We ran GGA-PBEsol on Ti4Nb7Mo (space group I4/mmm) and found that its mass density is 7.703 g cm⁻³, its average nearest-neighbor distance is 2.775 Å, its lattice parameter a is 4.569 Å, its lattice parameter c is 19.37 Å and its average of the 8 shortest interatomic distances from the Ti site is 2.811 Å. We ran r²SCAN on Hf2Ru6C (space group Fm-3m) and found that its mass density is 12.82 g cm⁻³, its average nearest-neighbor distance is 2.218 Å, its lattice parameter a is 7.965 Å and its mean first-shell distance at the Ru site is 2.047 Å. When MgAgAsO4 (space group Cmcm) is calculated with HSE, the mass density is 5.284 g cm⁻³, the average nearest-neighbor distance is 1.817 Å, the lattice parameter a is 5.573 Å, the length of lattice vector b is 8.959 Å, the lattice parameter c is 6.825 Å and the average of the 6 shortest interatomic distances from the Mg site is 2.181 Å. When Ag₂CuRu (space group P4mm) is calculated with GGA-PBEsol, the mass density is 10.92 g cm⁻³, the average nearest-neighbor distance is 2.638 Å, the lattice parameter a is 2.693 Å, the lattice parameter c is 7.980 Å and the average of the 14 shortest interatomic distances from the Ru site is 2.853 Å. When SrMgO2 (space group R-3m) is calculated with r²SCAN, the mass density is 4.584 g cm⁻³, the average nearest-neighbor distance is 2.299 Å, the lattice parameter a is 3.313 Å, the lattice parameter c is 16.46 Å and the average of the 6 shortest interatomic distances from the Mg site is 2.238 Å. When AgAl4Si (space group P4/mmm) is calculated with r²SCAN, the mass density is 3.707 g cm⁻³, the average nearest-neighbor distance is 2.608 Å, the lattice parameter a is 4.415 Å, the lattice parameter c is 5.605 Å and the average of the 8 shortest interatomic distances from the Ag site is 2.624 Å. When Ta₂SiP (space group P4mm) is calculated with r²SCAN, the mass density is 11.24 g cm⁻³, the average nearest-neighbor distance is 2.591 Å, the lattice parameter a is 3.369 Å, the lattice parameter c is 5.478 Å and the average of the 14 shortest interatomic distances from the Ta site is 2.940 Å. When Mg₃CdZn₄Se₈ (space group P3m1) is calculated with r²SCAN, the mass density is 4.518 g cm⁻³, the average nearest-neighbor distance is 2.493 Å, the lattice parameter a is 4.114 Å, the lattice parameter c is 27.05 Å and the average of the 4 shortest interatomic distances from the Se site is 2.526 Å.